amorphous In-Ga-Zn-O (In:Ga:Zn = 4:2:3), O atom (neighbours Ga at 1.93 Å (which has 3 O), Zn at 2.06 Å (5 O), In at 2.11 Å (6 O), In at 2.30 Å (6 O); 3.07 Å from the defect) at an O vacancy (charge 0; the missing O was bonded to 1 In, 1 Ga and 1 Zn; nearest metals Ga at 1.7 Å, Zn at 1.9 Å, In at 2.4 Å, Zn at 3.0 Å and Zn at 3.5 Å), broadened by 1 eV, energy scale aligned to the experimental peak of ZnO
functional: LAK with a full core hole on r2SCAN geometries
remark: not checked against measurements; a learned potential made the glass
X-ray absorption cross-section σ at O K-edge peak 1 of 2: 1.00 Mb
X-ray absorption cross-section σ at the 2nd of 2 O K-edge peaks: 0.88 Mb

V_S near the a-HfO2/1L-WS2 interface, defect depth 1.5 Å from interface 1, host monolayer WS2
functional: HISS
remark: one site in one model; shallow levels aren't counted
equilibrium charge state at E_F = E_VBM of monolayer WS2: 0.00 e
thermodynamically stable charge state q at E_F = E_c of monolayer WS2: -1 e

β-Si3N4(0001) with 6.0 OH and 6.0 NH per nm², F atom (bonded to Mo; one of 5 alike) of intact adsorbed MoF6, coverage 0.67 per nm²
functional: HSE06 ΔSCF on r2SCAN+rVV10 geometries
remark: its lab check passed, but had no case like this; the surface is metastable, as it has a lower form; a bond of the surface opens; less sure, as electrons probably drifted into a level that the hole pulls down
binding energy E_b of the fluorine 1s level with respect to the vacuum level of the surface without adsorbates (calibrated to one measured line): 690.19 eV

Si dangling bond (Si_3≡Si•) with added S near the HfO2/Si(001) interface, at a depth of 0.6 Å in Si, measured from interface 1 between its upper (001) face and HfO2
functional: HSE06 hybrid DFT
remark: one site in one model; one charge is only metastable; a lower structure may be missing; the passivant also bonds to other atoms; the defect moves or rebonds away from this site; a nearby site is lower; a lower state of another sort isn't counted; includes a wider rearrangement of the stack; this method missed its lab check
defect level (+1/0) above E_V of silicon: -0.30 eV

clean (0001) surface of cobalt, C atom (bonded to 3 H and C) of intact adsorbed BuSH, adsorbed at an areal density of 1.19/nm²
functional: PBEsol ΔSCF on r2SCAN+rVV10 geometries
remark: not checked against measurements; at best metastable, as a reacted form is lower; the hole is probably overscreened in this small cell
core-level C 1s binding-energy shift (relative to C bonded to 3 H and C in gaseous BuSH, after adding the adsorbate-free surface's work function): -0.76 eV

MoBr4* + Si* → MoBr3* + SiBr* on Si-terminated Mo3Si(110) with a Si precoverage of 8.9 per nm², surface cell area 1.35 nm²
functional: rev-vdW-DF2
remark: this method missed its lab check on clean surfaces' barriers; only an estimate, as no saddle converged
TS energy shift, covered minus clean surface, gas-referenced: 1.63 eV

CH2CCHC on Ir(100)
functional: rev-vdW-DF2
remark: this method missed its lab check
formation energy with CH4(g) and H2(g) as reference states: 3.49 eV

regular Ge-Ge bond plus H near the nitrided-GeO2-on-Ge(001) interface, z = 1.1 Å into Ge, with z = 0 at interface 2
functional: HISS
remark: one site in one model; the passivant doesn't stay bonded at the defect; the defect moves or rebonds away from this site; its depth differs with its charge; the same calculation in HSE06 missed its lab check
defect level (+1/-1) above E_V of germanium: 0.67 eV

the reaction CH3CH2OH* → CH3CH2O* + H* on Ru(0001) precovered with 9.8 CO per nm², 1.02 nm² cell
functional: r2SCAN+rVV10//rev-vdW-DF2
remark: the same calculation in rev-vdW-DF2 missed its lab check on clean surfaces' barriers; the barrier may be too high, as the path starts above the reactants' lowest state
energy barrier for the surface reaction from the adsorbed initial state: 1.13 eV
activation barrier for the back reaction starting from separately adsorbed products: 1.54 eV
TS energy shift, covered minus clean surface, gas-referenced: 0.11 eV

the reaction SiHCl3* → SiHCl2* + Cl* on Si-terminated tetragonal MoSi2(112) precovered with 19.4 Mo per nm², 1.24 nm² cell
functional: rev-vdW-DF2
remark: not checked against measurements; an adsorbed state may be short-lived; it may split as it lands; the surface itself rearranges; the layer rearranges into a lower form than its reference; a pose with a barely broken bond is lower
reaction energy relative to isolated adsorbed species, without coadsorbate interactions: -3.45 eV

aluminium nitride, (N_{i} + N_{i}) complex, charge 0, C1 symmetry, local vibrational mode: the 3rd highest of 3
functional: r2SCAN meta-GGA
harmonic frequency: 1061 cm⁻¹
harmonic vibrational wavenumber after double ¹⁴N → ¹⁵N substitution of the defect's two N atoms: 1042 cm⁻¹
harmonic LVM frequency (¹⁵N instead of ¹⁴N on one atom 1.39 Å away from the defect nitrogen): 1047 cm⁻¹

Si vacancy with added 3 H near the interface of Si3N4 on Si(001), z = 3.8 Å into Si, with z = 0 at interface 1
functional: r2SCAN meta-GGA
remark: one site in one model; shallow levels aren't counted
charge state of lowest formation energy with E_F at the silicon valence band edge: 1 e
equilibrium defect charge for the Fermi level at E_C of Si: -1 e

amorphous-phase GeSe, reaction Ge-Se + H2 → Ge-H + H-Se of one molecule with one Ge-Se bond, mean value for 3 representative bonds
functional: rev-vdW-DF2 on r2SCAN+rVV10 geometries
remark: the same calculation in r2SCAN+rVV10 missed its lab check on reaction energies; a learned potential made the glass; many such bonds gave no path; at some sites the attacked bond doesn't fully break; at some sites it includes a lasting rearrangement of the glass
reaction energy relative to the gas-phase molecule and the pristine glass (negative = exothermic): 1.20 eV

W at the Rh(111)/Ti(0001) coincidence interface, 1.00 nm² of interface per solute atom, supercell with 16:13 surface cells, rotation angle 13.9°, in-plane strains in Ti of 1.6% and 1.6%
functional: RPBE
remark: the same calculation in r2SCAN missed its lab check; an idealized interface, with no sites tried inside the Ti; the conductor would break within itself first
ΔW_sep per solute atom (Rice-Wang), solute on the Rh fracture surface, negative for embrittlement: -0.52 eV

2H-moly disulfide, (Ti_{Mo} + N_{S}) complex, 2H polytype, at the measured lattice, charge -1, atom: Ti with 1 N at 1.97 Å and 5 S at 2.43 to 2.49 Å, part of the defect
functional: PBEsol ΔSCF on r2SCAN geometries
remark: such values missed their lab check, which had only other elements
Ti 2p core-level shift with respect to Ti_Mo in the -2 charge state: 0.61 eV

amorphous Ga-Zn oxide (Ga:Zn = 1:2), O atom (bonded to 1 Ga and 3 Zn; 2.87 Å from the defect) at an O vacancy holding one H (charge +1; as H on metal; the missing O was bonded to 1 Ga and 3 Zn; nearest metals Ga at 1.8 Å, Zn at 2.0 Å, Zn at 2.3 Å, Zn at 3.1 Å and Ga at 3.4 Å)
functional: LAK on r2SCAN geometries
remark: such values missed their lab check; a learned potential made the glass; includes a lasting rearrangement of the glass
¹⁷O NMR quadrupolar coupling parameter C_Q: -2.80 MHz

orthorhombic Hf0.5Zr0.5O2 thin film between (111)-oriented TiN electrodes, N atom (bonded to 6 Ti at 2.06 to 2.13 Å; 3.0 Å from the defect's centre; 1.2 Å into the electrode from the electrode's outer plane that the polarization points towards) at O on N's site (1.2 Å into the electrode from the electrode's outer plane that the polarization points towards) in a stack
functional: LAK ΔSCF on r2SCAN geometries
remark: atoms' shifts narrowly missed their lab check; one small model of the interface; the stack's own moments are left out
Fermi-level-referenced N 1s binding energy (calibrated with one measured line): 397.55 eV
shift in the nitrogen 1s binding energy from its average in the interior of the electrode in the structure without the defect: 0.57 eV

amorphous In-Zn oxide (In:Zn = 1:3), O atom (bonded to 1 In and 3 Zn; 3.21 Å from the defect) at an O vacancy holding one H (charge -1; as H on metal; the missing O was bonded to 1 In and 3 Zn; nearest metals Zn at 1.9 Å, Zn at 2.1 Å, Zn at 2.1 Å, In at 2.2 Å and Zn at 3.1 Å)
functional: LAK on r2SCAN geometries
remark: such values missed their lab check; a learned potential made the glass; it may ionize in a larger cell; metals trap two of the electrons, and in HSE06 such forms are almost never as stable as charge +1
¹⁷O NMR quadrupolar coupling parameter C_Q: 2.84 MHz

clean (111) surface of aluminum, band of the antisymmetric N-C stretch of CH3 bonded to N (mixed with the rock of CH3 bonded to N; the lower in wavenumber of 2 such; one mode per cell) at the reacting site after the step Hf(NMe2)4 → Hf(NMe2)3* + NMe2*, cell area 1.1 nm²
functional: r2SCAN+rVV10
remark: the product may have lower forms
mean length of the bonds involved in the stretch: 1.476 angstrom
longitudinal interatomic force constant (Cartesian IFC) of the bond: 17.3 eV/Å²
share of the assigned vibration in the band: 57 %

amorphous In2O3, In atom (bonded to 5 O; 3.72 Å from the defect) at interstitial H (charge +1; as a hydroxyl; nearest metals In at 2.5 Å, In at 2.6 Å, In at 2.7 Å, In at 2.8 Å and In at 2.9 Å)
functional: LAK on r2SCAN geometries
remark: such values missed their lab check, which had only other elements; a learned potential made the glass
¹¹⁵In C_Q: 219 MHz

Al2SiO5/GaN(0001) interface with a nearby nitrogen vacancy, 4.1 Å into the GaN from interface 1, the Ga face, (0001), of GaN against Al2SiO5, at a site bonded to 4 Ga, Fermi level at the VBM of GaN, against N2 molecules
functional: HISS
remark: one site in one model; not checked against measurements
formation energy (q = +3): -0.53 eV
formation energy (q = +2): 0.31 eV
formation energy (q = +1): 1.12 eV
formation energy (q = 0): 4.61 eV
formation energy (q = -1): 8.18 eV

monoclinic hafnium(IV) oxide, (Ti_{Hf} + Mg_{Hf}) complex, most favourable atomic arrangement for each defect charge
functional: HSE06 hybrid DFT
remark: the pair may not be bound; the supercell may bias an open shell's anisotropy; not checked against measurements
formation energy relative to the unstrained crystal at -1.5% hydrostatic volume strain, charge -3, Fermi energy at the valence band edge: 57 meV
formation energy relative to the unstrained crystal at +1.5% hydrostatic volume strain, charge -3, Fermi energy at the valence band edge: -16 meV
strain-induced shift in formation energy under -2% in-plane biaxial strain on (001), q = -3, E_F = E_VBM: 184 meV
strain-induced shift in formation energy under +2% in-plane biaxial strain on (001), q = -3, E_F = E_VBM: -134 meV
ΔE^f (q = -3, E_F = E_v, σ ∥ [100], ε = -1%): 122 meV
ΔE^f (q = -3, E_F = E_v, σ ∥ [100], ε = +1%): -120 meV

Cu2O (Pn-3m), Zn on Cu's site next to Zn on Cu's site, in its lowest form at each charge
functional: HSE06 hybrid DFT
remark: not checked against measurements
P_min (q = 0), lowest principal value of the elastic dipole tensor P_ij (P > 0 for expansion): 3.2 eV
second-largest principal component of the elastic dipole tensor for charge state 0 (positive if the defect expands the lattice): 3.5 eV
largest eigenvalue of the defect force-dipole tensor at charge 0 (positive when the defect expands the lattice): 6.1 eV

OH⁻(aq) with N(CH3)4⁺(aq) cleaving the Si-Si bond of SiH-Si at a corner of a ten-atom silicon cluster capped with H modelling a (111) surface, associative route in 1 M pre-associated etchant with 3 extra explicit solvent waters
functional: PBE0-D3(BJ)/SMD//B3LYP-D4
remark: this method missed its lab check; no saddle was found, so a constrained structure stands in for it
free energy of the second transition state (Si–Si bond breaking) with respect to the isolated reactants at 25 °C: 38.8 kJ mol⁻¹